First-principles data

Crystal, Case, Theory, Remark, Result
clean (110) surface of molybdenum, "reaction Mo(CO)6 → Mo(CO)5* + CO* at a full inhibitor layer of butanethiol (bound by BuSH → C4H9S* + ½ H2; 5.9 per nm²), less one molecule per cell,, at a gas pressure of 10 Pa, in a 1.54 nm² simulation cell", transition-state theory on r2SCAN+rVV10, "not checked against measurements; from a constrained structure, not a true saddle; the inhibitors move aside, over an unknown barrier; the top may be a constrained point on the way into the layer; the top of the way in, as none of the reaction's own was located; with estimated vibrations", "log10 of the net rate per site in s⁻¹, ignoring competing reactions (150 °C) -16.4; log10 of the net rate per site in s⁻¹, ignoring competing reactions (250 °C) -13.4; log10 of the net rate per site in s⁻¹, ignoring competing reactions (350 °C) -11.3"
amorphous HfO2 surface with an OH density of 6.7 nm⁻², "HfCl4 adsorbed on a full inhibitor layer of methanethiol (bound by MeSH + OH* → CH3S* + H2O; 3.3 per nm²), less one molecule per cell,, supercell area of 1.19 nm²", transition-state theory on ωB97M-V//r2SCAN+rVV10, not checked against measurements; one patch of a glass that a learned potential made; with estimated vibrations, Arrhenius activation energy of molecular desorption (250 °C) 1.79 eV; log10 of the rate constant of molecular desorption in s⁻¹ (150 °C) -3.5; log10 of the rate constant of molecular desorption in s⁻¹ (250 °C) 0.6; log10 of the rate constant of molecular desorption in s⁻¹ (350 °C) 3.3
amorphous SiO2 surface with an OH density of 4.1 nm⁻², "reaction O-[C3H9Si]* + Al(iBu)3 → O-Al(iBu)2* + [C3H9Si]iBu (Al(iBu)3 = triisobutylaluminium) at a full inhibitor layer of (dimethylamino)trimethylsilane (bound by SiMe3(NMe2) + H* → SiC3H9* + C2H7N; 2.8 per nm²), at a gas pressure of 10 Pa, in a 1.45 nm² simulation cell", transition-state theory on optB88-vdW//r2SCAN+rVV10, "not checked against measurements; from a constrained structure, not a true saddle; one patch of a glass that a learned potential made; the slab has a lower form; with estimated vibrations", "log10 of the net rate per site in s⁻¹, ignoring competing reactions (150 °C) -19.2; log10 of the net rate per site in s⁻¹, ignoring competing reactions (250 °C) -16.3; log10 of the net rate per site in s⁻¹, ignoring competing reactions (350 °C) -14.3"
clean (100) surface of copper, "reaction Ru(tmm)(CO)3 → Ru(tmm)(CO)2* + CO* (Ru(tmm)(CO)3 = tricarbonyl(trimethylenemethane)ruthenium) at a full inhibitor layer of butanethiol (bound by BuSH → C4H9S* + ½ H2; 5.9 per nm²), less one molecule per cell,, at a gas pressure of 10 Pa, in a 1.01 nm² simulation cell", transition-state theory on rev-vdW-DF2//r2SCAN+rVV10, "not checked against measurements; a product has no bond to the surface, and might desorb; the product can fall back, so it assumes a further step that takes 1 s; the reference layer relaxed to a lower form; with estimated vibrations", "log10 of the net rate per site in s⁻¹, ignoring competing reactions (150 °C) -30.6; log10 of the net rate per site in s⁻¹, ignoring competing reactions (250 °C) -27.3; log10 of the net rate per site in s⁻¹, ignoring competing reactions (350 °C) -24.9"